- BiSbTe₃ (space group P2/m), iridium on the antimony site, atomically ordered alloy: r2SCAN+rVV10 distance from the Ir atom to its nearest neighbour, Te (charge 0) 2.71 Å, displacement of the Ir atom from the lattice site (charge 0) 0.26 Å